Simulation summary

formula & system & method & remark & longest Al-N bond length within the adsorbate [Å] & C-N bond length within the adsorbate [Å] \\
\hline
Al(N(CH3)2)3 adsorbed on Al-terminated θ-CuAl2(001) precovered with 8.2 Cl per nm² & in-plane cell area 1.83 nm² & rev-vdW-DF2 & the surface itself rearranges & 1.82 & 1.45 \\